Crystal, Space group, System, Functional, Electron effective mass m* [m₀]
monoclinic AuSbS2, C2/c, lattice fixed to that of AgSbS2, DFT-PBE, 0.41